Computed values

r²SCAN+rVV10 run on (100) tetragonal LiSrAsS4 surface [I-4] finished: semilocal IP = 5.91 eV, electron affinity at the semilocal level = 4.57 eV
r²SCAN+rVV10 run on (11-1) monoclinic YBiO4 surface [P2/c] finished: semilocal IP = 7.34 eV, electron affinity at the semilocal level = 6.15 eV
r²SCAN+rVV10 run on (100) orthorhombic InGaS3 surface [Cmc21] finished: semilocal IP = 6.65 eV, electron affinity at the semilocal level = 4.39 eV
r²SCAN run on (100) monoclinic Si7P6S2 surface [P2/m] finished: semilocal IP = 5.82 eV, electron affinity at the semilocal level = 4.64 eV